DFT results

Cu3SbS4 (Pmn21), Ge substituting for Cu (site 2 of 2), 1 in 12
functional: PBEsol
substitutional energy: 0.25 eV

ilmenite-type zinc tin trioxide (R-3), Re_{Zn}, 1-in-8 replacement
functional: r²SCAN
remark: doubtful
substitutional energy: 3.59 eV

omega-phase titanium, Ag_{Ti} (14-fold site), 1-in-36 replacement
functional: MACE-MPA-0 (machine-learned potential)
substitutional energy: 0.59 eV

HfTaSnS6 (P3m1), F_{S} (site 3 of 6), 1-in-24 replacement
functional: HSE06+D3(BJ)
substitutional energy: -1.23 eV

GeBi4STe6 (P-3m1), Br_{Te} (site 3 of 3), 1-in-18 replacement
functional: LDA
substitutional energy: -0.46 eV

TiVFeCo (F-43m), Sc_{Ti}, 1-in-8 replacement
functional: PBEsol
substitutional energy: 0.51 eV

CaZnF5 (C2/c), Cd_{Zn}, 1-in-4 replacement
functional: MACE-MPA-0 (machine-learned potential)
substitutional energy: 0.79 eV

Ca4Al6O13 (I-43m), Rh substituting for Al, 1 in 12
functional: HSE06
remark: doubtful: it includes the strain energy of another functional's geometry
substitutional energy: 8.14 eV

KTlO2 (R-3m), H_{O}, 1-in-26 replacement
functional: MACE-MPA-0 (machine-learned potential)
substitutional energy: 2.52 eV

CaV3Sb4 (Fmmm), Sn_{Sb} (6-fold site), 1-in-16 replacement
functional: LDA
remark: doubtful: it includes the strain energy of another functional's geometry
substitutional energy: -0.10 eV

ordered Sc0.5Al0.5N (P4mm), Zr_{Sc} (site 1 of 3), 1-in-12 replacement
functional: PET-MAD-S 1.6+D3(BJ) (machine-learned potential)
substitutional energy: 0.58 eV

MAX-phase niobium gallium carbide, Zn_{Ga}, 1-in-8 replacement
functional: PET-OMAD-S (machine-learned potential)
substitutional energy: 0.69 eV